Computed values

We ran r²SCAN on HSE06 geometries on a defect pair of a substitutional Bi atom and a monovacancy in c-silicon (charge state 0, total spin 1/2, point group approx. Cs) (remark: the ground state is unsure; may be spin-contaminated) and found that its integrated spin density summed over all Bi sites is 0.00 electrons and its integrated spin density summed over all Si sites is 1.00 electrons.